DFT results

1. amorphous In-Ga oxide (In:Ga = 2:1), In atom (with a share of the trapped electrons; neighbours O at 2.17, 2.19, 2.24 and 2.30 Å; nearest metal In at 2.86 Å; 5.88 Å from the defect) at interstitial H (charge -1; as a hydroxyl; nearest metals In at 2.6 Å, In at 2.6 Å, In at 2.8 Å, In at 2.9 Å and In at 3.3 Å): LAK ΔSCF on r2SCAN geometries (remark: not checked against measurements; a learned potential made the glass; metals trap two of the electrons, and in HSE06 such forms are almost never as stable as charge +1; without the cell's charged background, about 0.2 eV higher per unit of positive charge) core-level In 3d binding-energy shift (relative to its element's mean in the defect-free film) -0.41 eV
2. amorphous In-Zn oxide (In:Zn = 2:1), In atom (with a share of the trapped electrons; neighbours O at 2.08, 2.25, 2.36 and 2.49 Å; nearest metal Zn at 2.76 Å; 1.8 Å from the defect) at an O vacancy with one H 4.4 Å away (charge -1; as H on metal; the missing O was bonded to 2 In and 2 Zn; the metals nearest to the vacant site are In at 1.8 Å, In at 2.0 Å, Zn at 2.2 Å, Zn at 3.2 Å and In at 3.5 Å): r2SCAN ΔSCF (remark: not checked against measurements; a learned potential made the glass; the structure isn't a minimum in HSE06; it may ionize in a larger cell; metals trap two of the electrons, and in HSE06 such forms are almost never as stable as charge +1; without the cell's charged background, about 0.2 eV higher per unit of positive charge) core-level In 3d binding-energy shift (relative to its element's mean in the defect-free film) -0.31 eV
3. a-In–Ga–Zn–O with cation ratio In:Ga:Zn = 2:3:1, In atom (with a share of the trapped electrons; neighbours O at 2.11, 2.18 and 2.21 Å; nearest metal Ga at 2.63 Å; 3.56 Å from the defect) at interstitial H (charge -1; as a hydroxyl; nearest metals Zn at 2.3 Å, Zn at 2.4 Å, Ga at 2.5 Å, Ga at 2.6 Å and Zn at 2.7 Å): HSE06 ΔSCF on r2SCAN geometries (remark: not checked against measurements; a learned potential made the glass; metals trap two of the electrons, and in HSE06 such forms are almost never as stable as charge +1; without the cell's charged background, about 0.2 eV higher per unit of positive charge) core-level In 3d binding-energy shift (relative to its element's mean in the defect-free film) -0.32 eV
4. a-In–Ga–Zn–O with cation ratio In:Ga:Zn = 2:1:1, In atom (neighbours O at 2.07, 2.15, 2.15, 2.17, 2.20 and 2.23 Å; nearest metal Zn at 2.86 Å), defect-free, quenched sample 8: r2SCAN ΔSCF (remark: not checked against measurements; a learned potential made the glass) core-level In 3d binding-energy shift (relative to its element's mean in the defect-free film) -0.61 eV
5. amorphous In-Ga-Zn oxide (In:Ga:Zn = 1:4:1), In atom (with a share of the trapped electrons; neighbours O at 2.08, 2.12, 2.18, 2.54 and 2.60 Å; nearest metal Ga at 3.01 Å; 1.94 Å from the defect) at an O vacancy (charge 0; the missing O was bonded to 1 In and 2 Ga; nearest metals Ga at 1.3 Å, In at 1.9 Å, Ga at 2.0 Å, Zn at 3.3 Å and Ga at 3.4 Å): HSE06 ΔSCF on r2SCAN geometries (remark: not checked against measurements; a learned potential made the glass) core-level In 3d binding-energy shift (relative to its element's mean in the defect-free film) -0.19 eV
6. a-In–Ga–Zn–O with cation ratio In:Ga:Zn = 5:1:3, In atom (with a share of the trapped electrons; neighbours O at 2.16, 2.29, 2.31, 2.32 and 2.43 Å; nearest metal In at 2.92 Å; 1.91 Å from the defect) at an O vacancy holding one H (charge -1; as H on metal; the missing O was bonded to 4 In; nearest metals In at 1.8 Å, In at 1.9 Å, In at 2.1 Å, In at 2.8 Å and Ga at 3.7 Å): LAK ΔSCF on r2SCAN geometries (remark: not checked against measurements; a learned potential made the glass; it may ionize in a larger cell; metals trap two of the electrons, and in HSE06 such forms are almost never as stable as charge +1; without the cell's charged background, about 0.2 eV higher per unit of positive charge) core-level In 3d binding-energy shift (relative to its element's mean in the defect-free film) -0.40 eV
7. a-InGaZnO₄ at a low density of 5.24 g/cm³, In atom (with a share of the trapped electrons; neighbours O at 2.07, 2.22, 2.50 and 2.51 Å; nearest metal Zn at 2.54 Å; 1.91 Å from the defect) at an O vacancy with one H 2.5 Å away (charge -1; as H on metal; the missing O was bonded to 1 In and 2 Zn; the metals nearest to the vacant site are Zn at 1.2 Å, In at 1.9 Å, Zn at 2.8 Å, Ga at 3.1 Å and Ga at 3.4 Å): HSE06 ΔSCF on r2SCAN geometries (remark: not checked against measurements; a learned potential made the glass; metals trap two of the electrons, and in HSE06 such forms are almost never as stable as charge +1; without the cell's charged background, about 0.2 eV higher per unit of positive charge) core-level In 3d binding-energy shift (relative to its element's mean in the defect-free film) -0.40 eV
8. non-crystalline In-Ga oxide of metal composition In:Ga = 1:1, In atom (neighbours O at 2.12, 2.15, 2.19, 2.20 and 2.39 Å; H at 1.80 Å; nearest metal In at 3.27 Å; 1.8 Å from the defect) at interstitial H (charge -1; as H on metal; nearest metals In at 1.8 Å, In at 2.1 Å, In at 3.1 Å, Ga at 3.3 Å and Ga at 3.3 Å): HSE06 ΔSCF on r2SCAN geometries (remark: not checked against measurements; a learned potential made the glass; usually not the lowest form at this charge; includes a lasting rearrangement of the glass; without the cell's charged background, about 0.2 eV higher per unit of positive charge) core-level In 3d binding-energy shift (relative to its element's mean in the defect-free film) -0.38 eV
9. a-In–Ga–Zn–O with cation ratio In:Ga:Zn = 3:2:1, In atom (neighbours O at 2.00, 2.03, 2.11 and 2.14 Å; nearest metal In at 3.24 Å; 3.63 Å from the defect) at interstitial H (charge +1; as a hydroxyl; nearest metals Ga at 2.4 Å, Zn at 2.5 Å, Ga at 2.8 Å, Zn at 2.9 Å and Ga at 3.1 Å): LAK ΔSCF on r2SCAN geometries (remark: not checked against measurements; a learned potential made the glass; without the cell's charged background, about 0.2 eV higher per unit of positive charge) core-level In 3d binding-energy shift (relative to its element's mean in the defect-free film) 0.14 eV
10. a-In–Ga–Zn–O with cation ratio In:Ga:Zn = 10:1:1, In atom (neighbours O at 2.05, 2.07, 2.08 and 2.13 Å; nearest metal In at 3.19 Å; 2.28 Å from the defect) at an O vacancy (charge +2; the missing O was bonded to 4 In; nearest metals In at 2.3 Å, In at 2.5 Å, In at 2.5 Å, In at 3.1 Å and In at 3.6 Å): HSE06 ΔSCF on r2SCAN geometries (remark: not checked against measurements; a learned potential made the glass; without the cell's charged background, about 0.2 eV higher per unit of positive charge) core-level In 3d binding-energy shift (relative to its element's mean in the defect-free film) 0.77 eV
11. a-In–Ga–Zn–O with cation ratio In:Ga:Zn = 5:1:6, In atom (with a share of the trapped electrons; neighbours O at 2.10, 2.11, 2.23 and 2.25 Å; nearest metal In at 2.88 Å; 2.35 Å from the defect) at an O vacancy with one H 2.5 Å away (charge -1; as H on metal; the missing O was bonded to 3 In; the metals nearest to the vacant site are In at 1.9 Å, In at 2.2 Å, In at 2.4 Å, In at 2.5 Å and Ga at 3.6 Å): r2SCAN ΔSCF (remark: not checked against measurements; a learned potential made the glass; it may ionize in a larger cell; metals trap two of the electrons, and in HSE06 such forms are almost never as stable as charge +1; includes a lasting rearrangement of the glass; without the cell's charged background, about 0.2 eV higher per unit of positive charge) core-level In 3d binding-energy shift (relative to its element's mean in the defect-free film) -0.12 eV
12. non-crystalline In-Ga oxide of metal composition In:Ga = 1:5, In atom (neighbours O at 2.05, 2.11, 2.11, 2.11 and 2.25 Å; nearest metal Ga at 2.97 Å; 2.6 Å from the defect) at interstitial H (charge +1; as a hydroxyl; nearest metals Ga at 2.5 Å, In at 2.6 Å, Ga at 2.6 Å, In at 2.6 Å and Ga at 2.7 Å): r2SCAN ΔSCF (remark: not checked against measurements; a learned potential made the glass; without the cell's charged background, about 0.2 eV higher per unit of positive charge) core-level In 3d binding-energy shift (relative to its element's mean in the defect-free film) -0.16 eV
13. amorphous HfO2 on amorphous In2O3, In atom (bonded to 5 O at 2.12 to 2.31 Å; 2.9 Å from the defect's centre; 3.5 Å into the amorphous In2O3 from the interface) at an O vacancy with 2 N in place of 2 O beside it (charge +6; 0.7 Å into the amorphous In2O3 from the interface) in a stack: PBEsol ΔSCF on HSE06 geometries (remark: atoms' shifts narrowly missed their lab check; one small model of the interface; includes a wider rearrangement of the stack; an unsure alignment; atoms move off their sites; the defect has rebonded away from its first site) core-level In 3d binding-energy shift (relative to the mean line inside the amorphous In2O3 without the defect) 1.07 eV, initial-state part of the In 3d shift (relative to the mean line inside the amorphous In2O3 without the defect) 1.21 eV, final-state (screening) part of the In 3d shift (relative to the mean line inside the amorphous In2O3 without the defect) -0.14 eV
14. a-In–Ga–Zn–O with cation ratio In:Ga:Zn = 1:2:1, In atom (with a share of the trapped electrons; neighbours O at 2.06, 2.15, 2.33 and 2.64 Å; nearest metal Zn at 2.53 Å; 3.44 Å from the defect) at interstitial H (charge -1; as a hydroxyl; nearest metals Zn at 2.3 Å, Zn at 2.4 Å, Ga at 2.6 Å, Zn at 2.8 Å and Ga at 3.1 Å): r2SCAN ΔSCF (remark: not checked against measurements; a learned potential made the glass; metals trap two of the electrons, and in HSE06 such forms are almost never as stable as charge +1; without the cell's charged background, about 0.2 eV higher per unit of positive charge) core-level In 3d binding-energy shift (relative to its element's mean in the defect-free film) -0.37 eV
15. a-In–Ga–Zn–O with cation ratio In:Ga:Zn = 2:1:3, In atom (with a share of the trapped electrons; neighbours O at 2.16, 2.19, 2.25 and 2.35 Å; nearest metal Zn at 2.81 Å; 1.76 Å from the defect) at an O vacancy (charge 0; the missing O was bonded to 2 In and 2 Zn; nearest metals Zn at 1.4 Å, In at 1.8 Å, Zn at 1.9 Å, In at 2.5 Å and In at 3.5 Å): HSE06 ΔSCF on r2SCAN geometries (remark: not checked against measurements; a learned potential made the glass) core-level In 3d binding-energy shift (relative to its element's mean in the defect-free film) -0.01 eV
16. zinc-blende indium monophosphide, P-site vacancy complexed with In-site Mg, charge 0, atom: In with 3 P at 2.60 to 2.66 Å and 1 In at 3.23 Å, 2.1 Å from the defect: r2SCAN ΔSCF (remark: such values missed their lab check, which had only other elements; one k-point can split like atoms by about 0.3 eV) core-level In 3d binding-energy shift (relative to the perfect crystal) -0.04 eV, initial-state part of the In 3d shift (relative to the perfect crystal) 0.14 eV, final-state (screening) part of the In 3d shift (relative to the perfect crystal) -0.18 eV